Simulation summary

With r2SCAN+SOC, we obtain for RbFeS2 (Immm) an orbital moment μL of Fe for spins parallel to the c axis of 0.033 μB and an orbital moment μL of Fe for b-axis magnetisation of 0.031 μB.